Simulation summary

Calculations on the reaction Ge-H* + WF6 → Ge-F* + WHF5 (ligand's swap with surface hydrogen) on H-covered Ge(100)-(2×1) at 1 ML (one H per dimer atom) (1.28 nm² surface cell) with r2SCAN+rVV10 (remark: not checked against measurements) yield a binding energy before reaction (negative if bound) of -0.35 eV, a reaction energy from separated reactants to separated products of 1.29 eV, an energy of reaction from isolated reactants to adsorbed products, before any product desorbs of 0.41 eV and a desorption energy of the gas-phase product of 0.88 eV.

Calculations on an interstitial Zn atom in diamond cubic Si in Fd-3m, cubic (+1 charge state with 1 unpaired e⁻) with PBEsol (partly with r2SCAN force constants) + T-matrix (remark: not checked against measurements; leaves out scattering by the defect's spin or reorientation) yield a lowest frequency of resonant phonon scattering, identified from phase shifts, sharp or broad of 2.5 THz.

With BEEF-vdW on rev-vdW-DF2 geometries, we obtain for an ordered monolayer of the amine C6H7N (R-NH2 → RNH2*, R = phenyl) on clean Au(111) (coverage 4.58 molecules nm⁻², 2 per surface cell) (remark: not checked against measurements; without the herringbone reconstruction) a work function of the bare surface of 5.38 eV.

Calculations on the reaction N-H* + N-Hf(NH2)3* → (N)2Hf(NH2)2* + NH3 (condensation; following N-H* + HfCl4 → N-HfCl3* + HCl and then N-HfCl3* + NH3 → N-HfCl2(NH2)* + HCl and then N-HfCl2(NH2)* + NH3 → N-HfCl(NH2)2* + HCl and then N-HfCl(NH2)2* + NH3 → N-Hf(NH2)3* + HCl; the grafted Hf is bonded to one NH and one NH2 of the surface) on AlN(10-10) with adsorbed NH₂ (one per top Al) and H (one per top N) (0.93 nm² surface cell) with r2SCAN+rVV10 (remark: not checked against measurements; the path ends above the lowest product, and the step's own rise may be far lower) yield an effective energy barrier including the desorption step (largest climb from any state to any later state) of 1.50 eV.

With RPBE-D3//r2SCAN+rVV10, we obtain for W(NtBu)2(NMe2)2 adsorbed on bare Si0.5Ge0.5(100), with buckled dimers (p(2×2)) (molecularly adsorbed at 0.41 per nm²) (remark: the same calculation in r2SCAN+rVV10 missed its lab check; partly dissociated, with a bond stretched by over 18%; one random arrangement of the alloy) an adsorption energy (negative if bound) of -2.40 eV.

With PBEsol, we obtain for ZrN in Fm-3m, cubic (stretched along [111] with all other stress components relaxed to a constant 2 GPa hydrostatic tension, stress and strain in excess of their hydrostatic values) (remark: past the first instability in r2SCAN) a Cauchy stress at 20% tensile strain of 59.9 GPa, a Cauchy stress at 22.5% tensile strain of 65.9 GPa, a Cauchy stress at 25% tensile strain of 71.3 GPa, a Cauchy stress at 27.5% tensile strain of 76.0 GPa, a Cauchy stress at 30% tensile strain of 80.1 GPa and a Cauchy stress at 32.5% tensile strain of 83.7 GPa.

With B3LYP-D4/C-PCM, we obtain for the third transition state in the aqueous cleavage of the Si-O bond of SiF3-OAl(OH)3⁻ (a cluster model of a silicate of Al) by F⁻ (3 further explicit waters, etchant at 1 mol/L, associative path; at this point: 2 H transfers) (remark: continuum solvation is poor at so high a charge) a Si–O distance to the leaving group of 1.757 Å and an imaginary frequency magnitude of 986 cm-1.

With r2SCAN on HSE06 geometries, we obtain for Mn on the Hf site in HfSiO₄ in I4₁/amd, tetragonal (charge +2, spin 5/2, about Cs symmetry, nucleus: O with 1 Si at 1.72 Å and 1 Mn at 2.07 Å, 2.07 Å from the atom with the most spin) (remark: in a test radical the isotropic part was over 25% off the all-electron value) a ¹⁷O isotropic hyperfine coupling constant of -32.7 MHz and a ¹⁷O dipolar hyperfine coupling T (A∥ = a_iso + 2T) of 10.0 MHz.

With LAK on r2SCAN geometries, we obtain for a Ga atom (bonded to 4 O; 3.38 Å from the defect) at an O vacancy holding one H (charge -1; as H on metal; the missing O was bonded to 1 In and 2 Ga; nearest metals Ga at 1.4 Å, Ga at 1.6 Å, In at 2.4 Å, Ga at 2.9 Å and Ga at 3.4 Å) in amorphous In-Ga oxide (In:Ga = 1:5) (remark: such values missed their lab check; a learned potential made the glass; metals trap two of the electrons, and in HSE06 such forms are almost never as stable as charge +1) a gallium-71 quadrupolar coupling C_Q of 11.6 MHz.

Calculations on a surface Ta atom (bonded to 10 Ta, and to Cl and Si of the adsorbate; 0.1 Å above the adsorbate-free surface's top heavy atom; Ta-Ta 2.81 to 3.39 Å, Ta-adsorbate Cl 2.60 Å, Ta-adsorbate Si 2.82 Å) beside reacted SiHCl3 (split into ClSi (on Ta), H (on Ta) and 2 × Cl (on Ta)) on clean Ta(110) (areal coverage of 0.81 per square nanometer) with PBEsol ΔSCF on r2SCAN+rVV10 geometries (remark: its lab check passed, but had no case like this; other products may be lower) yield a Ta 4f7/2 core-level binding energy (CLBE, Fermi-level reference, aligned to one measured peak) of 22.20 eV and an EB(Ta 4f7/2) − EB(substrate Ta 4f7/2) of 0.64 eV.

Calculations on the etch step *OH + *OH → *O + H2O(g) (H2O forming from OH and a neighbouring OH; once the site has reacted with 2 HCl) on adsorbate-free rutile GeO₂(110) (1.07 nm² surface cell) with transition-state theory on HSE06-D3(BJ)//r2SCAN+rVV10 (remark: not checked against measurements; sensitive to the slab's thickness; the initial surface may have a lower form; the products lie above the transition state) yield a log₁₀[k(25 °C)/s⁻¹] for the barrier-crossing step of -22.7, a log₁₀[k(250 °C)/s⁻¹] for the barrier-crossing step of -7.1 and a log₁₀[k(600 °C)/s⁻¹] for the barrier-crossing step of 1.2.

Calculations on a Ga atom (bonded to 4 O; 3.71 Å from the defect) at interstitial H (charge -1; as H on metal; nearest metals Ga at 1.7 Å, Zn at 1.8 Å, Ga at 2.8 Å, Ga at 3.0 Å and Ga at 3.1 Å) in amorphous In-Ga-Zn oxide (In:Ga:Zn = 1:4:1) with LAK on r2SCAN geometries (remark: such values missed their lab check; a learned potential made the glass; usually not the lowest form at this charge) yield a gallium-71 quadrupolar coupling C_Q of 12.8 MHz.